At the r2SCAN meta-GGA level, neutral antisite Zr on the Hf sublattice (Zr$_{\mathrm{Hf}}$) (site 1 of 2) in Hf$_{2}$ZrTaS$_{8}$ (P2/m) (vs. pure elements, 24 atoms/cell) (remark: doubtful: it includes the strain energy of another functional's geometry) shows a formation energy E$_{f}$ of 0.06 eV.
According to HSE03, a (100) slab of Au$_{2}$Ag$_{3}$Cu$_{2}$ (Cmmm) (10.2 Å thick film) has a density of states N(E) averaged over approximately E$_{F}$ ± 0.2 eV of 0.249 states/eV per atom.
At the DFT (PBEsol) level, Cd$_{2}$SnSeS$_{3}$ (P1) shows a m$_{e}$* of 0.15 m₀.
According to vdW-DF-cx, HfTa$_{4}$N$_{4}$ (I4/m) (remark: doubtful: it includes the strain energy of another functional's geometry) has a ΔH$_{f}$ of -1.38 eV per atom.
At the r2SCAN meta-GGA level, a (110) slab of ScTiCu$_{4}$Al$_{2}$ (I4$_{1}$/amd) (4.3 Å thick film) shows a density of states N(E) averaged over approximately E$_{F}$ ± 0.2 eV of 0.775 states/eV per atom.
At the DFT (PBEsol) level, a Se substitutional on O (Se$_{\mathrm{O}}$) in Ba$_{2}$ZrSnO$_{6}$ (Fm-3m) (1 out of 24) shows a ΔE$_{sub}$ of 5.39 eV.
According to r2SCAN meta-GGA, a (10-11) slab of Zr$_{2}$N$_{2}$Se (P6$_{3}$/mmc) (12.2 Å thick film) has an electron affinity χ of 4.39 eV.
At the r2SCAN+SOC level, a (010) slab of HT-TiPtGe (Pnma) (3.9 Å thick film) shows a density of states N(E) averaged over approximately E$_{F}$ ± 0.2 eV of 0.895 states/eV per atom.
At the r2SCAN meta-GGA level, the (001) surface of Nb6Mo5Al (Immm) (6.8 Å film) shows a work function of 4.86 eV.
At the DFT (PBEsol) level, a (100) slab of BaPdSi$_{3}$ (I4mm) (4.4 Å thick film) shows a density of states N(E) averaged over approximately E$_{F}$ ± 0.2 eV of 0.551 states/eV per atom.
At the mBJ level, an Ag substitutional on Mg (Ag$_{\mathrm{Mg}}$) in ScGaMgO$_{4}$ (R3m) (1 out of 4) shows a cell spin magnetic moment of 1 μB and a highest spin magnetic moment among all atomic sites of 0.492 μB.
According to PBEsol+DMFT, a neutral F vacancy (site 2 of 2) in RbH4VO2F4 (C2/c) (24-atom cell) has a largest paramagnetic-state d-shell local moment at long times of 2.958 μB and a largest instantaneous d-shell magnetic moment of 3.008 μB.
At the DFT (PBEsol) level, a (110) slab of bcc Fe (Im-3m) (11.8 Å thick film) shows a work function of 4.94 eV. In the lab, the (110) surface of Fe (Im-3m) shows a work function of 5 eV (single crystal, (110) face).
According to rev-vdW-DF2, a (11-20) slab of Ca$_{2}$MgIn$_{6}$ (P-3m1) (9.6 Å thick film) has a work function of 4.04 eV.
At the DFT (PBEsol) level, Ti$_{6}$CuAl (P-6m2) shows a density of states N(E) averaged over approximately E$_{F}$ ± 0.4 eV of 1.279 states/eV per atom.
At the HSE06 hybrid DFT level, Ta3NbPt12 (Fmm2) shows a computed energy gap of 0.00 eV.
According to HSE06 hybrid DFT, RbGaF$_{3}$ (P-1) has a computed energy gap of 6.29 eV.
At the HSE06 hybrid DFT level, ZrAuInSn (Pmmm) shows a density of states N(E) averaged over approximately E$_{F}$ ± 0.4 eV of 0.340 states/eV per atom.
According to DFT (PBEsol), CaCuZnAl (R3m) has a ΔH$_{f}$ of -0.24 eV per atom.
At the DFT (PBEsol) level, Ca$_{4}$GeSe$_{5}$ (I4) shows a volume of 24.8 A^3/atom.
At the r2SCAN+rVV10 level, LiRaFeF$_{6}$ (P312) (remark: doubtful) shows a hole eff. mass (directional harmonic avg.) of 5.388 m₀.
According to HSE06 hybrid DFT, an Os substitutional on Ru (Os$_{\mathrm{Ru}}$) in FeSi-type RuGe (1 out of 16) (remark: doubtful: it includes the strain energy of another functional's geometry) has a ΔE$_{sub}$ of 0.81 eV.
At the MACE-MPA-0 (machine-learned potential) level, a C substitutional on O (C$_{\mathrm{O}}$) (site 4 of 4) in andalusite (Al$_{2}$SiO$_{5}$) (1 out of 20) shows a ΔE$_{sub}$ of 7.87 eV.
At the TM level, Ag substituting for Pd (site 3 of 3) in FePd3 (C2/m) (1 in 24) shows a density of states N(E) averaged over approximately E$_{F}$ ± 0.4 eV of 0.801 states/eV per atom, a DOS spin polarization near E$_{F}$ of -42.48 %, a cell spin magnetic moment of 33.5 μB and a highest spin magnetic moment among all atomic sites of 3.323 μB.
According to rVV10, PtSnV$_{2}$Se$_{8}$ (C2/m) has a ΔH$_{f}$ of -0.41 eV per atom.
At the DFT (PBEsol) level, Rb$_{4}$AuBr$_{2}$Cl (P2/m) shows a bulk modulus B$_{0}$ of 14 GPa.
At the DFT (PBEsol) level, neutral antisite Pd on the Cu sublattice (Pd$_{\mathrm{Cu}}$) in HfPd$_{5}$Cu$_{2}$ (C2/m) (vs. pure elements, 32 atoms/cell) shows a formation energy E$_{f}$ of 0.40 eV.
According to r2SCAN meta-GGA, a (101) slab of Z-phase TaCrN (P4/nmm) (11.1 Å thick film) has a work function of 4.62 eV.
At the HSE06 hybrid DFT level, Te substituting for S (site 1 of 2) in Sc8As3SeS4 (R-3m) (1 in 8) shows a ΔE$_{sub}$ of 2.22 eV.
According to DFT (PBEsol), a (11-20) slab of Ca$_{2}$NH (R-3m) (10.6 Å thick film) has an electron affinity χ of 1.53 eV.
According to SCAN+rVV10, CrSeI (P2$_{1}$/m) has a highest spin magnetic moment among all atomic sites of 3.155 μB.
At the HSE12 level, a (100) slab of CoAg$_{3}$Cu$_{2}$ (C2/m) (4.1 Å thick film) shows a net spin moment of 0.33 μB per atom.